Calculated properties

With DFT-r2SCAN, we obtain for monoclinic Ba3La3AlGa2Si3 (C2, no. 5) a mean distance from the Ba site to its 7 nearest neighbours of 3.450 Å. Calculations on monoclinic BaMgPO4F (C2/c, no. 15) with DFT-r2SCAN yield a mean distance from the Ba site to its 7 nearest neighbours of 2.703 Å. Calculations on monoclinic SrBa2Br5Cl (Cm, no. 8) with DFT-r2SCAN yield a mean distance from the Ba site to its 7 nearest neighbours of 3.295 Å.